DFT results

## Li3RhO4 (Cmmm), ε_biax = -2% in the (010) plane
r2SCAN results
total magnetic moment per atom: 0.00 μB/atom

## L12 Ni3Fe (Pm-3m), -3% strain along [110], no Poisson relaxation
LDA results
total magnetic moment per atom: 1.13 μB/atom
experimental value: unstrained Fe0.25Ni0.75 (Pm-3m): saturation moment per atom 1.22 μB (single crystal, 300 K, atomically ordered, volume magnetization)

## BaMnPF (P4/nmm)
HISS results
total magnetic moment per atom: 1.25 μB/atom

## TiVCo2Bi2 (P-4m2), on the lattice of TiVCo2Sb2
r²SCAN+rVV10 results
total magnetic moment per atom: 0.17 μB/atom